Crystal & Symmetry & Method & Shear modulus [GPa] & Young's modulus [GPa] & measured \\
\hline
PrCo2As2 & No. 139 & DFT (r2SCAN) & 64 & 161 & - \\
SrRu2As2 & No. 139 & DFT-PBEsol & 48 & 120 & - \\
Fe6CoGe & No. 166 & DFT (r2SCAN) & 70 & 185 & - \\
Na24Er7InBr48 & P-1 & r2SCAN+rVV10 & 11 & 27 & - \\
V6CrGe & No. 200 & DFT (r2SCAN) & 101 & 255 & - \\
SrZnBi2 & No. 139 & DFT-PBEsol & 19 & 48 & - \\
CsBaAsS4 & No. 62 & DFT (r2SCAN) & 9 & 22 & - \\
Hf9Mo4B & P63/mmc & DFT (r2SCAN) & 68 & 177 & - \\
Mg5Se4S & R-3m & r2SCAN+rVV10 & 50 & 121 & - \\
Cu24PtTi3Mo4Se32 & No. 8 & DFT (r2SCAN) & 19 & 48 & - \\
Sc2MoO6 & P42/mnm & DFT (r2SCAN) & 89 & 233 & - \\
V2Si4O11 & P-1 & r2SCAN+U & 53 & 135 & - \\
ScPtZn2 & No. 59 & DFT (r2SCAN) & 47 & 126 & - \\
TiNb3O6 & No. 148 & r2SCAN+U & 79 & 204 & - \\
Cr6CN2 & No. 162 & DFT (r2SCAN) & 131 & 312 & - \\
Y3RhGa3 & No. 12 & DFT (r2SCAN) & 44 & 113 & - \\
ordered Mg0.8Zn0.2S & No. 119 & DFT (r2SCAN) & 23 & 62 & - \\
Hf15VO32 & No. 1 & DFT (r2SCAN) & 108 & 274 & - \\
CaCu5-type ThNi5 & - & DFT (r2SCAN) & 71 & 187 & - \\
Pr2Rh3Si & No. 166 & DFT (r2SCAN) & 46 & 125 & - \\
Ni7VS16 & No. 148 & DFT (r2SCAN) & 70 & 167 & - \\
La4Ag3Ga & No. 25 & DFT (r2SCAN) & 8 & 23 & - \\
Sr2Bi2S5 & No. 62 & r2SCAN+rVV10 & 21 & 54 & - \\
rhombohedral BTO & - & DFT (r2SCAN) & 52 & 137 & BaTiO3 (P4mm): shear modulus = 38 GPa (ceramic, 298 K, about 99% dense, ultrasonic), Young's modulus = 110 GPa \\
Pr2O2Te (praseodymium oxytelluride) & No. 139 & DFT (r2SCAN) & 37 & 96 & - \\
NbW7 & No. 229 & DFT (r2SCAN) & 145 & 376 & - \\
Cu2GaS3 & No. 9 & DFT (r2SCAN) & 32 & 85 & - \\
ZrSiS (zirconium silicon sulfide) & No. 129 & DFT-PBEsol & 96 & 235 & - \\
Sc6In3O2 & No. 139 & r2SCAN+rVV10 & 38 & 99 & - \\
stishovite (silicon dioxide) & No. 136 & DFT (r2SCAN) & 226 & 546 & shear modulus = 220 GPa (stishovite), Young's modulus = 536.2 GPa (stishovite) \\
Zr48CrSi15 & No. 1 & DFT (r2SCAN) & 56 & 143 & - \\
MgTa2O6 & P321 & DFT (r2SCAN) & 114 & 289 & - \\